Calculated properties

methylated amorphous SiO2 (a model of SiOCH), with 2.8 Si-CH3 and 1.4 OH per nm², carrying the product of O-H* + Ru(PhEt)(Et-chd) → O-Ru(PhEt)(Et-chd·H)*, reaction Ru(PhEt)(Et-chd·H)* + H2 → Ru(Et-chd·H)(H2)* + PhEt (with further changes of bonds), 1.45 nm² surface unit cell, gas-phase pressure of 10 Pa by transition-state theory on HSE06-D3(BJ)//r2SCAN+rVV10 (remark: not checked against measurements; a lower path may exist; a structure isn't fully relaxed; an unconfirmed saddle; one patch of a glass that a learned potential made; other bonds change too; the saddle may be that of another motion; the slab may have a lower form; with estimated vibrations) → log10 of the site-normalized net reaction rate in s⁻¹ at 150 °C, with competing channels neglected -9.6, log10 of the site-normalized net reaction rate in s⁻¹ at 250 °C, with competing channels neglected -7.2, log10 of the site-normalized net reaction rate in s⁻¹ at 350 °C, with competing channels neglected -5.6, log10 of the site-normalized net reaction rate in s⁻¹ at 450 °C, with competing channels neglected -4.4